First-principles data

HISS run on H interstitial near the HfO₂/GaN(0001) interface, 2.5 Å into GaN, measured from its Ga-face (0001) junction with HfO₂ (interface 1), N coordination 1 at defect charge +1, Ga coordination 3 at defect charge -1 (remark: one site in one model; shallow levels aren't counted) finished: stable charge with the Fermi level at the VBM of GaN = 1 e, stable charge with the Fermi level at the CBM of GaN = -1 e
DFT-HSE06 run on a Si dangling bond (backed by three N) with added S near the interface of Si3N4 on the polar faces of GaN, 1.0 Å into the amorphous Si3N4 from interface 2, the N face, (000-1), of GaN against Si3N4 (remark: one site in one model; shallow levels aren't counted; a lower structure may be missing; the passivant also bonds to other atoms; its rebonding leaves an atom further out short of a bond) finished: stable charge with the Fermi level at the VBM of GaN = 1 e, stable charge with the Fermi level at the CBM of GaN = -1 e